Simulation summary

At the HSE06 level, AgPdZn (I4mm) (remark: doubtful: it relaxed to a cell whose proportions differ from the given one's by over 8%) shows an elastic Debye temperature of 238.8 K.

According to PBEsol, AuNi2Si (I4/mcm) has an elastic Debye temperature of 326.3 K.

According to PBEsol, Au3Cs3P2 (R-3m) has an elastic Debye temperature of 105.4 K.

At the PET-OMAD-S (machine-learned potential) level, GaAl3Sb4 (Pm) shows an elastic Debye temperature of 259.8 K.

According to PBEsol, ScPdNiIn (F-43m) has an elastic Debye temperature of 311.6 K.

According to PBEsol, ordered Cs0.5K0.5Li2As0.5P0.5 (Pmm2) has an elastic Debye temperature of 246.3 K.

According to PBEsol, ZrAgAl2 (P4/mmm) has an elastic Debye temperature of 417.6 K.

According to PET-OMat-S (machine-learned potential), Ga3AlAs2Sb2 (Pmm2) has an elastic Debye temperature of 286.6 K.

At the PBEsol level, AsGa2InSb2 (Cm) shows an elastic Debye temperature of 246.8 K.

At the PBEsol level, ordered GaP0.25As0.25Sb0.5 (Amm2) shows an elastic Debye temperature of 294.8 K.

At the N12 level, MgZnHfTiN4 (P2/m) shows an elastic Debye temperature of 614.2 K.

According to PBEsol, AlGaS3 (R3c) has an elastic Debye temperature of 447.5 K.

At the PET-MAD-S 1.6 (machine-learned potential) level, AlGaNP (Pmc21) shows an elastic Debye temperature of 578.1 K.

At the PBEsol level, AlNbO6Sr2 (P4/mmm) shows an elastic Debye temperature of 660.7 K.

At the HSEsol level, AlCuO8W2 (C2/c) shows an elastic Debye temperature of 467.1 K.

According to PBEsol, KTlPb2Br6 (R3) has an elastic Debye temperature of 98.63 K.